Al5C3N (space group P6_3/mmc, no. 194)
functional: GGA-PBE
D_calc: 3.02 g/cm3
formation energy with respect to competing phases: 45 meV atom⁻¹
atomisation energy per atom: 5.44 eV/atom
expt.: Al5C3N (P63mc): density = 3.039 g/cm³ (X-ray density, X-ray diffraction)

Li3YCrN3 (space group R-3)
functional: r²SCAN
total magnetic moment per atom: 0.00 μB per atom

Ta5B3N (space group Cmcm)
functional: r²SCAN
D_calc: 14.77 g/cm3
formation energy with respect to competing phases: 73 meV atom⁻¹
atomisation energy per atom: 7.88 eV/atom
DOS at EF: 0.20 per eV per atom

rock-salt PbSe
functional: HSE
calculated electronic band gap: 0.72 eV
expt.: band gap = 0.28 eV (300 K, direct)

NaLaTi2O6 (space group Imma)
functional: GGA-PBE
calculated electronic band gap: 0.18 eV

SrBeCm2O5 (space group C2, no. 5)
functional: HSE
calculated electronic band gap: 4.82 eV

V2O3(OH)2 (space group C2/m)
functional: r2SCAN+U+rVV10
remark: the magnetic order is undecided
total magnetic moment per atom: 0.22 μB per atom

LuPbS2 (space group R-3m, no. 166)
functional: r²SCAN
total magnetic moment per atom: 0.00 μB per atom

GaCuGeS4 (space group I-4, no. 82)
functional: HSEsol
calculated electronic band gap: 2.90 eV

PbCs2Cl2F4 (space group I4/mmm, no. 139)
functional: derived from G0W0 from HSE06
ΔEg (G₀W₀ − HSE06): 1.94 eV

LaB3O6 (space group P2_1, no. 4)
functional: r²SCAN
formation energy: -2.97 eV/atom

W3RbTe3 (space group P6_3/m, no. 176), no spin
functional: r2SCAN+rVV10
D_calc: 8.72 g/cm3
atomisation energy per atom: 5.18 eV/atom
DOS at EF: 0.154 per eV per atom